First-principles data

vdW-DF-cx run on Ca2PdNiZn [Imm2, orthorhombic], 5 GPa finished: volume = 18.4 Å³ per atom
PBEsol+D3(BJ) run on MgHgO2 [R-3m] finished: hole mass (harmonic mean over directions) = 1.269 m_e, elastic constant C11 = 148.9 GPa, elastic constant C12 = 51.50 GPa, elastic constant C13 = 58.40 GPa, elastic constant C33 = 417.5 GPa
optPBE-vdW run on Cs2PdH4 [P42/mnm, tetragonal], uniaxial strain ∥ [001]: +2.4% finished: energy relative to the unstrained cell = 0.437 meV/atom, uniaxial stress, positive in tension = 0.301 GPa
r2SCAN run on LaSrMgIn [F-43m, cubic] finished: formation energy = -0.36 eV per atom
HSE06 run on tetragonal BaO2 [I4/mmm, tetragonal], uniaxial strain ∥ [110]: +1.5% finished: calculated smallest direct gap = 3.757 eV, energy relative to the unstrained cell = 1.126 meV/atom, uniaxial stress, positive in tension = 1.651 GPa
PET-OMAD-S (machine-learned potential) run on TiSi3C4 [Amm2, orthorhombic], uniaxial strain ∥ [010]: +2.25% finished: volume = 11.1 Å³ per atom
LDA run on HfTaAl [Ima2, orthorhombic] finished: formation energy = -0.19 eV per atom
r2SCAN+D3(BJ) run on HfTaSeTe3 [P1, triclinic] finished: density of states within about 0.4 eV of the Fermi level = 0.468 states/eV per atom, highest zone-centre vibration of the computed cell = 215.4 cm⁻¹
r2SCAN run on ScMoN3 [Cmcm, orthorhombic] (remark: without LO-TO splitting) finished: highest zone-center phonon = 932 cm⁻¹
PET-OMat-S (machine-learned potential) run on Ba2LiAuAs2 [P-6m2, hexagonal] finished: lowest optical phonon at the zone centre (negative if imaginary) = 61.65 cm⁻¹
optB88-vdW run on CuAg2In [I4/mmm, tetragonal] finished: volume = 18.0 Å³ per atom
rVV10 run on HfTi3N4Br4 [Pm, monoclinic] finished: electron effective mass = 1.42 electron masses
MN15 run on MgCd3SeS3 [Amm2, orthorhombic] finished: volume = 25.1 Å³ per atom
r2SCAN+SOC run on YAuSn [P63mc, hexagonal] finished: density of states within about 0.2 eV of the Fermi level = 0.180 states/eV per atom
r2SCAN run on CrB-type YSi [Cmcm, orthorhombic], -1.5% biaxial strain parallel to (100) finished: volume = 21.3 Å³ per atom
PBEsol run on GaAl2As3 [P3m1] finished: lattice constant a = 4.022 Å, lattice constant c = 9.846 Å, density = 4.195 g/cm³, mean distance to the nearest neighbour = 2.461 Å, shortest distance from Ga to its first shell of neighbours = 2.465 Å, longest distance from Ga to its first shell of neighbours = 2.466 Å
PBEsol run on CdZn2SeTeS [Cm, monoclinic] finished: hole mass (harmonic mean over directions) = 0.239 m_e, shear modulus (Hill average) = 22.29 GPa, Young's modulus (Hill average) = 59.16 GPa, Poisson's ratio (Hill average) = 0.327, longitudinal speed of sound in a polycrystal = 4.017 km/s
PBEsol run on CdGeN2 [I-42d, tetragonal], +1.6% (001) biaxial strain, out-of-plane dimension fixed finished: energy relative to the unstrained cell = 6.854 meV/atom, mean in-plane stress, positive in tension = 5.314 GPa
SG4 run on Zr4Cd [I4/mmm, tetragonal] finished: volume = 21.9 Å³ per atom
r2SCAN run on Hg4STe3 [P3m1, trigonal] finished: volume = 33.1 Å³ per atom
PET-OMat-S+D3(BJ) (machine-learned potential) run on Sb6S3Se2Te4 [Cm, monoclinic] (remark: without LO-TO splitting) finished: highest zone-center phonon = 245 cm⁻¹
rVV10 run on W2N3 [P63/mmc, hexagonal] (remark: without LO-TO splitting) finished: highest zone-center phonon = 673 cm⁻¹
HSE06 run on Ga2AlPAs2 [P3m1, trigonal] finished: volume = 22.0 Å³ per atom
WC run on CaHgO2 [R-3m, rhombohedral] finished: volume = 16.9 Å³ per atom